[PBE] NaFeMnO4 (No. 74), ε_[001] = +0.75%, uniaxial: magnetic moment per atom = 0.3 μB/atom
[RPBE] Sr2TiMnO6 (No. 123) (remark: not the ground state): magnetic moment per atom = 0.3 μB/atom
[PBE0] NaMnH3 (Pm-3m) (remark: not the ground state): magnetic moment per atom = 0.0 μB/atom
[PBE+U] MnZnCo4O8 (No. 216): magnetic moment per atom = 0.4 μB/atom
[PBE] FeTaS4 (No. 65), ε_biax = +0.5% in the (001) plane: magnetic moment per atom = 0.0 μB/atom
[vdW-DF-C09] Li2CrF6 (P42/mnm): magnetic moment per atom = 0.2 μB/atom
[revTPSS] Bi2ScFeO6 (Cm): magnetic moment per atom = 0.5 μB/atom
[PBE] MgMnOSe (Pm), +2% biaxial strain in the (010) plane, other dimensions held: magnetic moment per atom = 0.0 μB/atom